First-principles data

Compound & Space group & Functional & Remark & Result \\
\hline
TlHg$_{3}$TiTa$_{3}$O$_{14}$ & R$\bar{3}$m & r2SCAN & - & high-frequency dielectric constant ε$_{∞}$ (r2SCAN) 6.77 \\
Li$_{2}$HgIn$_{2}$S$_{5}$ (20$\bar{1}$) surface & Cm & r2SCAN & may be polar & E$_{surf}$ 0.48 J/m^2 \\
KTiO(OH)3 & R3 & HSE06 & - & calculated band gap E$_{g}$ 6.39 eV \\
AcAsS & Pnma & r2SCAN+rVV10 & - & cell volume per atom 26.3 Å³ per atom \\